When Y3Ru2Al (space group P4/mmm, No. 123) (on the lattice of Y3Ru2In) is calculated with WC, the density of states within about 0.2 eV of the Fermi energy is 0.558 states/eV per atom.

When TiNbSb (space group P4/nmm) is calculated with DFT (PBEsol), the density of states within about 0.2 eV of the Fermi energy is 0.597 states/eV per atom.

We ran DFT (PBEsol) on HfWCSi (space group R3m, No. 160) and found that its density of states within about 0.2 eV of the Fermi energy is 0.413 states/eV per atom and its Fermi velocity averaged over the Fermi surface is 3.902 10⁵ m/s.

When ordered W1.5Mo1.5Ni (space group P4mm, No. 99) is calculated with hybrid DFT (HSE06), the density of states within about 0.2 eV of the Fermi energy is 0.630 states/eV per atom, the Hill-averaged shear modulus G_H is 85.96 GPa, the Hill-averaged Young's modulus is 233.9 GPa, the single-crystal elastic constant C11 is 324.8 GPa, the single-crystal elastic constant C12 is 262.2 GPa and the single-crystal elastic constant C13 is 253.4 GPa.

When eta-AuSn4 (space group Ccce, No. 68) (started as Aea2) is calculated with DFT (LDA), the density of states within about 0.2 eV of the Fermi energy is 0.450 states/eV per atom.

We ran LDA (VWN) on Nb2Co (space group P-3m1, No. 164) (on the lattice of Nb2Ru) and found that its density of states within about 0.2 eV of the Fermi energy is 1.027 states/eV per atom, its spin polarisation of the electronic states near the Fermi level is 26.39 % and its largest local spin magnetic moment μ_spin is 1.026 μB.

We ran DFT (r2SCAN) on Cu6SiGe (space group Pmm2) (-1% uniaxial strain along [100]) and found that its density of states within about 0.2 eV of the Fermi energy is 0.262 states/eV per atom, its elastic strain energy is 0.669 meV per atom and its applied uniaxial stress (σ > 0 for tension) is -1.689 GPa.

We ran DFT (PBEsol) on Fe3Ni (space group P2/m) and found that its density of states within about 0.2 eV of the Fermi energy is 1.025 states/eV per atom, its Fermi velocity averaged over the Fermi surface is 2.686 10⁵ m/s, its spin polarisation of the electronic states near the Fermi level is -36.85 % and its largest local spin magnetic moment μ_spin is 2.455 μB.

When NaSn2As2 (space group R-3m, No. 166) (+1.5% uniaxial strain along [1-100]) is calculated with DFT (PBEsol), the density of states within about 0.2 eV of the Fermi energy is 0.320 states/eV per atom, the elastic strain energy is 0.942 meV per atom and the applied uniaxial stress (σ > 0 for tension) is 0.735 GPa.

When Zr4MoN4 (space group I4/m, No. 87) (-1.5% biaxial strain in the (001) plane) is calculated with MS-PBEl, the density of states within about 0.2 eV of the Fermi energy is 0.193 states/eV per atom, the elastic strain energy is 11.26 meV per atom and the average in-plane stress (σ_xx + σ_yy)/2 (tensile > 0) is -9.625 GPa.

We ran TASK on Pb2HgSnS4 (space group Pmm2, No. 25) and found that its density of states within about 0.2 eV of the Fermi energy is 0.084 states/eV per atom.

We ran DFT (LDA) on Heusler TiNi2Al (+1.6% biaxial strain in the (001) plane) and found that its density of states within about 0.2 eV of the Fermi energy is 0.854 states/eV per atom, its Fermi velocity averaged over the Fermi surface is 2.858 10⁵ m/s, its elastic strain energy is 3.812 meV per atom and its average in-plane stress (σ_xx + σ_yy)/2 (tensile > 0) is 3.294 GPa.

We ran r2SCAN+D3(BJ)-ATM on Pd4Cu3Sn2 (space group C2/m, No. 12) (-2% biaxial strain in the (100) plane) and found that its density of states within about 0.2 eV of the Fermi energy is 0.275 states/eV per atom, its elastic strain energy is 9.145 meV per atom and its average in-plane stress (σ_xx + σ_yy)/2 (tensile > 0) is -4.861 GPa.

When HfCuIn (space group P-62m, No. 189) is calculated with WC, the density of states within about 0.2 eV of the Fermi energy is 0.326 states/eV per atom.

We ran WC on MoRhCu4 (space group F-43m) and found that its density of states within about 0.2 eV of the Fermi energy is 0.829 states/eV per atom.

When ZrIr7 (space group Fm-3m, No. 225) (-2% uniaxial strain along [110]) is calculated with DFT (PBEsol), the density of states within about 0.2 eV of the Fermi energy is 0.717 states/eV per atom, the elastic strain energy is 10.50 meV per atom and the applied uniaxial stress (σ > 0 for tension) is -11.83 GPa.

When Ti2NbVSi4 (space group Pmmm) (-4.5% biaxial strain in the (010) plane) is calculated with DFT (LDA), the density of states within about 0.2 eV of the Fermi energy is 0.452 states/eV per atom.

When Ru4Pd4Ni (space group I4/mmm) (+3% uniaxial strain along [001], other dimensions held) is calculated with LDA (VWN), the density of states within about 0.2 eV of the Fermi energy is 1.534 states/eV per atom.

We ran vdW-DF-cx+SOC on Re3Se2Te4 (space group P-6m2, No. 187) and found that its density of states within about 0.2 eV of the Fermi energy is 0.899 states/eV per atom and its largest local spin magnetic moment μ_spin is 0.034 μB.

When VRh (space group Cmmm) (-1% biaxial strain in the (001) plane) is calculated with DFT (PBEsol), the density of states within about 0.2 eV of the Fermi energy is 0.793 states/eV per atom, the Fermi velocity averaged over the Fermi surface is 2.721 10⁵ m/s, the elastic strain energy is 3.958 meV per atom and the average in-plane stress (σ_xx + σ_yy)/2 (tensile > 0) is -4.969 GPa.

We ran DFT (PBEsol) on Cu2InGa4 (space group C2/m, No. 12) (+3% biaxial strain in the (100) plane) and found that its density of states within about 0.2 eV of the Fermi energy is 0.363 states/eV per atom and its average in-plane stress (σ_xx + σ_yy)/2 (tensile > 0) is 2.274 GPa.

We ran DFT (PBEsol) on Ti4VIn3 (space group I4/mmm) and found that its density of states within about 0.2 eV of the Fermi energy is 0.624 states/eV per atom.

We ran WC on TaNi4Al5 (space group P4/mmm, No. 123) and found that its density of states within about 0.2 eV of the Fermi energy is 0.401 states/eV per atom.

We ran hybrid DFT (HSE06) on MnFeZn4 (space group Immm) and found that its density of states within about 0.2 eV of the Fermi energy is 0.231 states/eV per atom, its spin polarisation of the electronic states near the Fermi level is -23.50 % and its largest local spin magnetic moment μ_spin is 4.221 μB.